| Crystal | System | Theory | Remark | Unrelaxed binding energy of F (cost of removal as a neutral atom, all atoms fixed) [eV] |
|---|---|---|---|---|
| Si(100)-(2×1) surface with all dimers doubly occupied by F (one per dimer atom) | recoil ejection of F from the surface, kick along the outward normal to the F atom, which has 1 F-Si bond to the surface and is outermost, 1.18 nm² cell at 0 K | r2SCAN+rVV10 on r2SCAN geometries | the same calculation in r2SCAN missed its lab check on differences between elements' cohesive energies | 5.76 |